Computed values

We ran AM05 on Zr4Ta3TiGe4 (space group I-42m) and found that its formation energy per atom is -0.71 eV atom⁻¹.